When gaseous Ga(NMe2) (name: (dimethylamido)gallium) is calculated with CCSD(T)//ωB97X-D3(BJ), the first vertical ionization energy is 8.05 eV.